Simulation summary

- W substituting for Ga, with H added, near the a-Al2O3/a-InGa3Zn2O8 interface, at a depth of 0.6 Å in amorphous InGa3Zn2O8 from interface 1: HSE06 (remark: one site in one model; this method missed its lab check) isotropic W-183 hyperfine coupling constant of the atom with the largest spin density, charge state +1 -129.5 MHz
- W on Ga's site with added H near the interface of amorphous HfO2 on amorphous InGa3Zn2O8, 1.5 Å into the amorphous InGa3Zn2O8 from interface 1: HSE06 (remark: one site in one model; this method missed its lab check) isotropic W-183 hyperfine coupling constant of the atom with the largest spin density, charge state +1 -106.0 MHz
- an S vacancy near the interface of amorphous HfO2 on monolayer WS2, 1.5 Å into the monolayer WS2 from interface 2, at a site bonded to 3 W: HSE06+D3(BJ) (remark: one site in one model; this method missed its lab check) isotropic W-183 hyperfine coupling constant of the atom with the largest spin density, charge state -1 -7.4 MHz
- W substituting for In, with H added, near the a-HfO2/a-In3GaZn2O8 interface, at a depth of 3.0 Å in amorphous In3GaZn2O8 from interface 1: HSE06 (remark: one site in one model; the passivant doesn't stay bonded at the defect; this method missed its lab check) isotropic W-183 hyperfine coupling constant of the atom with the largest spin density, charge state +3 -76.1 MHz